{"formula": "a-SiO2 with 4.1 OH/nm²", "case": "reaction O-H* + (O)2MoCl3* → (O)3MoCl2* + HCl (later ligand exchange; following O-H* + MoCl5 → O-MoCl4* + HCl and then O-H* + O-MoCl4* → (O)2MoCl3* + HCl; the grafted Mo is bonded to two O of the surface), 1.45 nm² surface cell", "xc": "rev-vdW-DF2//r2SCAN+rVV10", "remark": "r2SCAN+rVV10 missed its lab check on barriers; one patch of a glass that a learned potential made", "E_a [eV]": 0.73, "ΔE‡_rev (adsorbed products) [eV]": 0.01, "ΔE‡_overall, largest rise from any state to a subsequent one, desorption step included [eV]": 0.91}
{"formula": "H-terminated Si(111) with one H per top-layer Si atom", "case": "etch step (*Si)3SiH + CF2(g) → (*Si)2SiH-CF2-*Si (CF2 inserting into the Si-Si back bond), 1.15 nm² surface cell", "xc": "rev-vdW-DF2//r2SCAN+rVV10", "remark": "r2SCAN+rVV10 missed its lab check on barriers", "activation energy from the adsorbed state [eV]": 0.43, "transition-state energy relative to the separated reactants [eV]": 0.32, "reverse barrier [eV]": 1.44, "E_a,overall (largest rise from any state to a later one) [eV]": 0.43}
{"formula": "non-crystalline Si3N4 with 4.3 surface NH2 and 4.3 surface NH per square nanometer", "case": "reaction N-H* + butanal → N-(butanal·H)*, 1.16 nm² supercell", "xc": "ωB97M-V//r2SCAN+rVV10", "remark": "r2SCAN+rVV10 missed its lab check on barriers; its edge-sharing tetrahedra may be unusually reactive; one patch of a glass that a learned potential made; the slab has a lower form", "activation barrier from the adsorbed state [eV]": 0.92, "transition-state energy relative to the separated reactants [eV]": 0.17}
{"formula": "non-crystalline Al2O3 with 7.2 OH groups per square nanometre and Mo(=NtBu)2(NMe2) grafted onto O by dimethylamine elimination between Mo(=NtBu)2(NMe2)2 and a surface O-H group", "case": "reaction Mo(NtBu)2(NMe2)* + H2 → MoH(NtBu)(NHtBu)(NMe2)*, 2.22 nm² supercell", "xc": "ωB97M-V//r2SCAN+rVV10", "remark": "not checked against measurements; one patch of a glass that a learned potential made; the precursor's own reaction is doubtful; the slab has a lower form", "activation barrier from the adsorbed state [eV]": 1.82, "transition-state energy relative to the separated reactants [eV]": 1.73, "reaction energy with the products still adsorbed, referenced to the separated reactants [eV]": -0.03}
{"formula": "a-HfO2 (6.7 OH/nm²)", "case": "reaction BuSH → SBu* + H* (by S-H scission; BuSH = butanethiol), 1.19 nm² supercell", "xc": "r2SCAN+rVV10", "remark": "this method missed its lab check on barriers; one patch of a glass that a learned potential made", "activation barrier from the adsorbed state [eV]": 0.27, "transition-state energy relative to the separated reactants [eV]": -0.84}
{"formula": "TiN(111) with a full monolayer of O at the next-layer N lattice sites and 1/3 ML H bonded to O", "case": "reaction O-H* + Ru(EtCp)2 → O-Ru(EtCp)* + EtCpH (Ru(EtCp)2 = bis(ethylcyclopentadienyl)ruthenium), 0.93 nm² supercell", "xc": "rev-vdW-DF2//r2SCAN+rVV10", "remark": "r2SCAN+rVV10 missed its lab check on barriers; a higher saddle may lie on the way; crowded by its periodic images; the path was followed in a higher electronic state; the saddle covers only part of the step", "activation barrier from the adsorbed state [eV]": 2.18, "transition-state energy relative to the separated reactants [eV]": 1.05}
{"formula": "clean Si(001)-2×1", "case": "reaction 2 As (top layer) → As2(g) + a dimer vacancy (desorption of a group V dimer) at the two atoms of one dimer (bare As and bare As), 2.36 nm² cell", "xc": "r2SCAN+rVV10", "remark": "not checked against measurements; its electronic state is in doubt; no saddle was found", "E_a [eV]": 5.37}
{"formula": "Si0.5Ge0.5(100)-(2×1) slab with every dimer atom bonded to a single H", "case": "etch step (*Ge)2(*SiH)GeH + HF(g) → (*Ge)(*SiH)GeHF + *GeH (HF breaking the Ge-Ge back bond), 1.22 nm² surface cell", "xc": "rev-vdW-DF2//r2SCAN+rVV10", "remark": "r2SCAN+rVV10 missed its lab check on barriers; one random arrangement of the alloy", "activation energy from the adsorbed state [eV]": 1.56, "transition-state energy relative to the separated reactants [eV]": 1.38, "reverse barrier [eV]": 1.05, "E_a,overall (largest rise from any state to a later one) [eV]": 1.56}
{"formula": "otherwise adsorbate-free InP(001) in the 2×4 mixed-dimer structure", "case": "reaction Cl* + H* → HCl(g) (recombinative desorption) at the two atoms of one dimer (In-Cl and P-H), 2.77 nm² surface cell", "xc": "rev-vdW-DF2//r2SCAN+rVV10", "remark": "r2SCAN+rVV10 missed its lab check on barriers; no saddle was found", "E_a [eV]": 1.39}
{"formula": "hydrogen-covered germanium (001) 2×1 surface", "case": "reaction SiH4(g) + H* → SiH3* + H2(g) (exchange with a surface group; the molecule's Si atom gives one of its own H atoms to the leaving group, and takes the surface's) at a surface Ge atom, 2.56 nm² surface cell", "xc": "HSE06-D3(BJ)//r2SCAN+rVV10", "remark": "not checked against measurements", "activation energy from the adsorbed state [eV]": 2.47, "transition-state energy relative to the separated reactants [eV]": 2.15, "ΔE‡_rev (adsorbed products) [eV]": 2.60, "ΔE‡_overall, largest rise from any state to a subsequent one, desorption step included [eV]": 2.47}